Compound  Symmetry  System  Method  Remark  Surface energy σ [J m-2]
B2Ir3(010)  No. 43  9.0-Å-thick slab  BEEF-vdW  doubtful: it includes the strain energy of another functional's geometry  2.60